DFT results

DFT (r2SCAN) run on BaCu4Se3 (P4/mmm) finished: volume = 19.4 Å³/atom